DFT results

Compound & Symmetry & Case & Method & Substitution energy E$_{sub}$ [eV] \\
\hline
Zr2AgS4 & Fd-3m & Cl substituting for S, 1 in 32 & GGA-PBEsol & 0.1 \\